Calculated properties

formula; system; theory; remark; result
amorphous InGaZnO4; "Ga atom (bonded to 4 O; 2.86 Å from the defect) at interstitial H (charge +1; as a hydroxyl; nearest metals Ga at 2.5 Å, Ga at 2.6 Å, In at 2.6 Å, Ga at 2.9 Å and Zn at 3.1 Å)"; LAK on r²SCAN geometries; "such values missed their lab check; a learned potential made the glass"; quadrupole coupling C_Q of ⁷¹Ga -10.7 MHz
thermal atomic layer deposition of molybdenum on Mo(110) from sequential pulses of bis(toluene)molybdenum and CH3CH(CH3)OH; doses: 10 Pa for 2 s then 100 Pa for 10 s, with 5 s purges; a mean-field microkinetic model on r²SCAN+rVV10//rev-vdW-DF2 (worse than guessing on published processes); "this model missed its lab check; the model has no sink for the precursor's carbon, so any that stays limits growth; no growth of Mo, with solid C favoured; that may be false, as this functional puts deposition too far uphill"; net Mo growth per cycle (200 °C) 0.00 atoms/nm²
gas-phase abstraction Ru(cymene)(tmm) + OH → Ru(cyclo[C(CH(CH3)2)CHCHC(CH2)CHCH])(tmm) + H2O; cymene: p-cymene, tmm: trimethylenemethane; PW6B95-D3(BJ)//ωB97X-D3(BJ); the same calculation in ωB97M-V missed its lab check on transition metals' reaction enthalpies; reaction enthalpy at 298 K -113.6 kJ/mol
Cd-doped InAs (F-43m, 6.6×10²⁰ cm⁻³, 3.7% of In sites substituted); ordered neutral dopants, r2SCAN+rVV10 lattice parameters of the pristine host, spin-orbit coupling neglected; r2SCAN; not checked against measurements; "shift of the valence band edge on doping (aligned at the host's cores) 0.084 eV; spectral weight kept by the valence band edge 96 %; share of the valence band edge on Cd 2.6 %; shift of the conduction band edge on doping (aligned at the host's cores) 0.072 eV; spectral weight kept by the conduction band edge 99 %; share of the conduction band edge on Cd 1.1 %"